First-principles data

α-quartz SiO₂, N-Mg pair (N_O–Mg_Si), charge -1, spin 1, about C1 symmetry by r²SCAN on HSE06 geometries (remark: such values missed their lab check; not corrected for spin contamination; values under 150 MHz may be the supercell's) -> electron spin dipole-dipole part of the fine-structure parameter D 50004 MHz, magnitude of the zero-field splitting parameter E (spin-spin contribution only) 19 MHz
bare MgO(100), etch step PF3(g) → F (on 2 Mg) + PF2 (on 2 Mg and 1 O) (PF3 breaking its P-F bond), 1.41 nm² cell by HSE06-D3(BJ)//r²SCAN+rVV10 (remark: not checked against measurements; the path starts from an adduct; the saddle covers only a later part of the step; the saddle may be that of another motion) -> activation energy barrier with the start of the path taken as zero 1.09 eV, E(TS) − E(separated reactants) -0.35 eV
CdS (F-43m, No. 216), (111) lamella of four hexagonal-stacked layers, both faces together, repeated every 54 Å by r2SCAN meta-GGA (remark: not checked against measurements) -> calculated E_g without the fault 1.550 eV
bare RuAl(110), Cl atom (bonded to Ru of the surface) of intact adsorbed SOCl2, coverage 1.00 per nm² by RPBE ΔSCF on r²SCAN+rVV10 geometries (remark: its lab check passed, but had no case like this; partly dissociated, with a bond stretched by over 18%; at best metastable, as a reacted form is lower) -> binding energy E_b of the chlorine 2p3/2 level with respect to the Fermi energy after calibration to one experimental line 197.88 eV